First-principles data

the titanium nitride Ti₉N [R3̄m, No. 166] was studied in r²SCAN, where its net magnetic moment equals 0.0 μB/atom.